Task: estimate the r2SCAN shifted to the HSE06 gap result for KBiCd2F8 in Pmmm.
Answer: n (E ∥ a, λ = 589 nm) 1.64, real part of the refractive index for E ∥ b at 589 nm 1.66 and c-axis refractive index at 589 nm 1.66

Q: What does DFT (r2SCAN) give for LaNiCuIn5 in Imm2?
A: The ε<sub>2</sub> at 0.5 eV excluding the intraband (Drude) term is 63, the ε<sub>2</sub> at 0.75 eV excluding the intraband (Drude) term is 38, the ε<sub>2</sub> at 1 eV excluding the intraband (Drude) term is 38, the ε<sub>2</sub> at 1.25 eV excluding the intraband (Drude) term is 38, the ε<sub>2</sub> at 1.5 eV excluding the intraband (Drude) term is 37 and the ε<sub>2</sub> at 2 eV excluding the intraband (Drude) term is 25.

Task: estimate the DFT (r2SCAN) result for La2Pt4Ga3Ge in P-4m2.
Answer: ε<sub>2</sub> at 0.5 eV excluding the intraband (Drude) term 72, ε<sub>2</sub> at 0.75 eV excluding the intraband (Drude) term 60, ε<sub>2</sub> at 1 eV excluding the intraband (Drude) term 41, ε<sub>2</sub> at 1.25 eV excluding the intraband (Drude) term 31, ε<sub>2</sub> at 1.5 eV excluding the intraband (Drude) term 20 and ε<sub>2</sub> at 2 eV excluding the intraband (Drude) term 12

Q: What does DFT (r2SCAN) give for Ca<sub>2</sub>YAu<sub>6</sub> in C2/m?
A: The σ<sub>abs</sub>/V for a small spherical nanoparticle in water at λ = 400–700 nm is 23 μm²/μm³ and the σ<sub>abs</sub>/V for a small spherical nanoparticle in water at λ = 700–1350 nm is 6.0 μm²/μm³.

Q: What does DFT (r2SCAN) give for Ta6Cr5Al in Immm?
A: The net spin moment is 0.00 Bohr magnetons per atom.

Task: estimate the DFT (r2SCAN) result for La<sub>5</sub>Sn<sub>2</sub>Sb in I4/mcm.
Answer: local magnetic moment on Sn -0.06 μB and local magnetic moment on Sb -0.04 μB

Task: estimate the DFT (r2SCAN) result for ZrMn<sub>5</sub>Al<sub>7</sub> in Cm.
Answer: modulus of elasticity in shear 75.2 GPa, tensile modulus 179 GPa, Poisson's coefficient ν 0.19, mass per unit volume 4.75 g/cm³, K 96.2 GPa and universal anisotropic index 0.22

Q: What does DFT (r2SCAN) give for Ga2IrRhSr in I-4m2?
A: The average Sr Bader charge is 1.43 e, the average Rh Bader charge is -0.70 e, the average Ir Bader charge is -1.11 e and the average Ga Bader charge is 0.19 e.